Calculated properties

Within optB88-vdW, the neutral Cu_{Sn} defect (next to 2 Au, 2 Cu and 8 Pd) in Pd₆AuCu₂Sn₃ intermetallic (Pmmm) (24-atom cell) is found to have a density of states within about 0.4 eV of the Fermi level of 0.350 states/eV per atom.
Within mBEEF, B2 CoAl is found to have a density of states within about 0.4 eV of the Fermi level of 0.449 states/eV per atom.
Within HSE, the Sc_{Ti} defect (site 2 of 3) in MgTi₅Ni₆ intermetallic (C2/m) (1 in 10) is found to have a density of states within about 0.4 eV of the Fermi level of 0.544 states/eV per atom.
Nb₆AgHg₃ intermetallic (Amm2) was studied in optB88-vdW, where its density of states within about 0.4 eV of the Fermi level equals 0.647 states/eV per atom.
Within r2SCAN+SOC, the P_{N} defect (next to 3 Ca, 2 Hf and 1 Ta) in Ca₂HfTaN₄ (calcium hafnium tantalum nitride) (P2/m) (1 in 16) is found to have a density of states within about 0.4 eV of the Fermi level of 0.206 states/eV per atom.
The neutral Cu_{Al} defect in ScCu₉Al₂ intermetallic (C2/m) (36-atom cell) was studied in LDA, where its density of states within about 0.4 eV of the Fermi level equals 0.460 states/eV per atom.
The neutral V_{Mo} defect (next to 2 Mo and 6 W) in W₅Mo₃ intermetallic (Pmm2) (32-atom cell) was studied in HSEsol, where its density of states within about 0.4 eV of the Fermi level equals 0.388 states/eV per atom.
Within BEEF-vdW, TiMoSi₃C₅ (P3m1) is found to have a density of states within about 0.4 eV of the Fermi level of 0.342 states/eV per atom.
Cu₂Ag₇ intermetallic (P-31m) was studied in GGA-PBEsol, where its density of states within about 0.4 eV of the Fermi level equals 0.257 states/eV per atom, its shear modulus (Hill average) equals 33.85 GPa, its Young's modulus (Hill average) equals 93.23 GPa, its elastic constant C11 equals 185.6 GPa, its elastic constant C12 equals 103.0 GPa and its elastic constant C13 equals 89.69 GPa.
Within rVV10, the neutral V_{Ge} defect (3-fold site) in Ge₂SbSe₃ (P-1) (36-atom cell) is found to have a density of states within about 0.4 eV of the Fermi level of 0.361 states/eV per atom.
Within r²SCAN, the neutral Gaᵢ defect in Ag₁₄GaGe (silver gallium germanide) (Amm2) (32-atom cell) is found to have a density of states within about 0.4 eV of the Fermi level of 0.244 states/eV per atom.
NbSn₅ intermetallic (Pmma) was studied in HSE, where its density of states within about 0.4 eV of the Fermi level equals 0.372 states/eV per atom.
Within vdW-DF2, Rh5CuAl4 (P4/mmm) is found to have a density of states within about 0.4 eV of the Fermi level of 0.366 states/eV per atom.
Within PBEsol+U, AlB2-type ZrB2 (P6/mmm) is found to have a density of states within about 0.4 eV of the Fermi level of 0.102 states/eV per atom.
CaNbPd₆ intermetallic (P4/mmm) was studied in BEEF-vdW (remark: doubtful), where its density of states within about 0.4 eV of the Fermi level equals 0.405 states/eV per atom.
Ru₂Co₇Cu₇ intermetallic (P3m1) was studied in LDA, where its density of states within about 0.4 eV of the Fermi level equals 0.937 states/eV per atom, its spin polarisation near the Fermi level equals -39.24 % and its largest spin moment on one atom equals 1.600 μB.